Calculated properties

We ran r2SCAN+U and HSE06 on CoLi₈O₆ in P6₃cm and found that its highest infrared-active longitudinal optical mode frequency is 762 cm-1. We ran DFT-r2SCAN on RbCuO in I4/mmm and found that its highest infrared-active longitudinal optical mode frequency is 635 cm-1. When NiBr₂ (nickel bromide) in R3̄m is calculated with r2SCAN+U+rVV10 and HSE06, the highest infrared-active longitudinal optical mode frequency is 237 cm-1. We ran r2SCAN and r2SCAN+rVV10 on ZrCuCsSe₃ in Cmcm and found that its highest infrared-active longitudinal optical mode frequency is 248 cm-1. When TiNa₂OS₂ in P2₁/c is calculated with DFT-r2SCAN, the highest infrared-active longitudinal optical mode frequency is 811 cm-1. When BiMnB₂O₆ in P1̄ is calculated with r2SCAN+U and HSE06, the highest infrared-active longitudinal optical mode frequency is 1386 cm-1. When CaB₆O₁₀ (calcium hexaborate) in P2₁/c is calculated with DFT-r2SCAN, the highest infrared-active longitudinal optical mode frequency is 1520 cm-1. When V₃(PO₄)₂ (vanadium(II) phosphate) in P2₁/c is calculated with r2SCAN+U and HSE06, the highest infrared-active longitudinal optical mode frequency is 1171 cm-1. We ran DFT-r2SCAN on Ga₄In₂O₉ in P3̄c1 and found that its highest infrared-active longitudinal optical mode frequency is 665 cm-1. When Cr₃AlZn₂Se₈ in R3̄m is calculated with r2SCAN and PBEsol+U, the highest infrared-active longitudinal optical mode frequency is 345 cm-1. We ran DFT-r2SCAN on CdZn4O5 in I-4m2 and found that its highest infrared-active longitudinal optical mode frequency is 545 cm-1. When SrGeIrO₆ in P3̄1c is calculated with r2SCAN and HSE06, the highest infrared-active longitudinal optical mode frequency is 716 cm-1. We ran PBEsol+U on A-type europium(III) oxide and found that its highest infrared-active longitudinal optical mode frequency is 587 cm-1. We ran r2SCAN and HSE06 on ytterbium pyrogermanate pyrochlore and found that its highest infrared-active longitudinal optical mode frequency is 714 cm-1. When RhGaCa₂O₅ in Cmc2₁ is calculated with DFT-r2SCAN, the highest infrared-active longitudinal optical mode frequency is 700 cm-1. We ran r2SCAN+U and HSE06 on CaMnO₃ (calcium manganite) in Pnma and found that its highest infrared-active longitudinal optical mode frequency is 785 cm-1.